Computed values

Crystal	Space group	Case	Functional	Remark	Result
Ta5NbN6	Cm	-	PBE	doubtful	DOS within ~0.4 eV of E$_F$ 0.110 states/eV per atom
ordered AlP$_{0.25}$As$_{0.75}$	#8	-	SevenNet-0 (machine-learned potential)	-	Debye characteristic temperature from elastic data 389.5 K
As$_7$Ga$_5$In$_2$	#160	-	GFN1-xTB (tight binding)	-	lowest q = 0 optical phonon frequency ν$_{opt}$ (minus sign if imaginary) 19.21 cm-1
Ge$_2$MoTi	#187	+0.8% biaxial strain in the (0001) plane	SevenNet-l3i5 (machine-learned potential)	-	volume 16.4 A^3/atom
FeLa$_2$S$_6$V	#225	-	SevenNet-0 (machine-learned potential)	-	volume 18.6 A^3/atom
YScInN3	P3m1	-	HSE06	-	calculated energy gap 2.14 eV
CSi7	R3	+1.6% biaxial strain in the (0001) plane	PBEsol	-	lattice parameter a 8.891 Å; length of lattice vector c 5.580 Å; density 2.720 g cm⁻³; average nearest-neighbor distance ⟨d$_{NN}$⟩ 2.095 Å; minimum distance from C to its nearest neighbors 1.907 Å; longest center-to-vertex distance in the C coordination polyhedron 2.002 Å
C$_3$Ge$_2$Si$_3$	#35	-1.5% biaxial strain in the (001) plane	PBE	-	longest center-to-vertex distance in the C coordination polyhedron 2.077 Å; lattice strain perpendicular to the (001) planes 1.072 %